When the reaction Si3H8(g) → SiH(SiH3)2* + H* (dissociative adsorption) at the two atoms of one dimer (bare Ge and bare Ge) on otherwise H-terminated Si(001)-(2×1) (2.36 nm² slab cell) is calculated with RPBE//r2SCAN+rVV10 (remark: not checked against measurements), the adsorption energy before reaction (negative if bound) is 0.17 eV and the reaction energy (from the separated reactants to the product) is -0.98 eV.
We ran HSE06-D3(BJ)//r2SCAN+rVV10 on the reaction O-Hf(NEt2)3* + H2O → O-Hf(NEt2)2(OH)* + HNEt2 (co-reactant's ligand exchange; following O-H* + Hf(NEt2)4 → O-Hf(NEt2)3* + HNEt2; the grafted Hf is bonded to one O and one OH of the surface) on OH-terminated α-cristobalite SiO₂(101), 4.9 single SiOH/nm² (1.63 nm² slab cell) (remark: not checked against measurements) and found that its adsorption energy before reaction (negative if bound) is -0.81 eV, its reaction energy (from the separated reactants to the separated products) is -0.18 eV, its reaction energy (from the separated reactants to the separated products, at the best site found) is -0.57 eV, its reaction energy (from the separated reactants to the adsorbed products, before desorption) is -0.82 eV and its desorption energy of the gaseous product is 0.64 eV.
When the reaction SiCl2(g) + H* → SiHCl2* (insertion in a surface bond) at a surface Si atom that is rebonded to a step on stepped Si(001)-2x1:H surface, SB steps, rebonded edge structure (4.73 nm² slab cell) is calculated with rev-vdW-DF2//r2SCAN+rVV10 (remark: not checked against measurements), the adsorption energy before reaction (negative if bound) is -0.65 eV and the reaction energy (from the separated reactants to the product) is -1.79 eV.
When the reaction GaCH3(g) + NH2* → NH(GaH(CH3))* (insertion in a surface bond) at a surface Al atom on otherwise H-terminated AlN(0001) (H coverage of 3/4 monolayer, adjacent Al-H group, surface supercell of 1.00 nm²) is calculated with RPBE//r2SCAN+rVV10 (remark: not checked against measurements; an electron probably moves on adsorption; the surface has already gained unpaired spins; the surface rearranged as it relaxed), the adsorption energy before reaction (negative if bound) is -0.20 eV.
When the reaction Mg(C5H5)2(g) + H* → MgC5H5* + C5H6(g) (exchange with a surface group; the molecule's C atom bonds to the surface group's H atom, and the rest of the molecule stays on the surface) at a surface Ga atom on H-covered In0.25Ga0.75N(0001) (H on three top atoms in four, 1.11 nm² cell) is calculated with HSE06-D3(BJ)//r2SCAN+rVV10 (remark: not checked against measurements; one random arrangement of the alloy), the adsorption energy before reaction (negative if bound) is -1.16 eV, the reaction energy (from the separated reactants to the separated products) is 0.37 eV, the reaction energy (from the separated reactants to the adsorbed products, before desorption) is -0.60 eV and the desorption energy of the gaseous product is 0.96 eV.
We ran r2SCAN+rVV10 on the etch step CH2F2(g) → CH2F (on 1 Hf and 1 O) + F (on 1 Hf) (CH2F2 breaking its C-F bond) on pristine amorphous HfO₂ surface (lateral cell area of 1.19 nm²) (remark: not checked against measurements; one patch of a glass that a learned potential made) and found that its adsorption energy before reaction (negative if bound) is -0.96 eV and its reaction energy (from the separated reactants to the product) is -3.06 eV.
We ran ωB97M-V//r2SCAN+rVV10 on the reaction N-H* + SiH3(NSi2H6) → N-SiH3* + disilazane (first ligand exchange) on NH₂/NH-terminated β-Si₃N₄(0001) (6.0 NH₂ nm⁻², 6.0 NH nm⁻²) (1.50 nm² slab cell) (remark: not checked against measurements) and found that its adsorption energy before reaction (negative if bound) is -0.55 eV, its reaction energy (from the separated reactants to the separated products) is -0.19 eV, its reaction energy (from the separated reactants to the adsorbed products, before desorption) is -0.63 eV and its desorption energy of the gaseous product is 0.44 eV.
When the etch step *PH + HF(g) → F (on 2 In) + *PH-H (HF splitting its H-F bond) on InP(100)-(2×2), ending in P dimers with one H each (lateral cell area of 1.39 nm²) is calculated with ωB97M-V//r2SCAN+rVV10 (remark: not checked against measurements), the adsorption energy before reaction (negative if bound) is -0.34 eV and the reaction energy (from the separated reactants to the product) is -0.58 eV.